Calculated properties

When 6R-CaSi2 (R-3m) is calculated with DFT (PBEsol), the formation energy is -0.43 eV/atom. When it is measured, the formation enthalpy is -0.52181 eV/atom.

We ran PET-MAD-S 1.6+D3(BJ) (machine-learned potential) on a sheet of CaCdI4 (P2/m) (1 layer) and found that its formation energy is -1.47 eV/atom.